Simulation summary

Hf4AsSnN2 (P-6m2) by LDA (remark: doubtful: it includes the strain energy of another functional's geometry) → ΔE$_f$ -1.4 eV atom⁻¹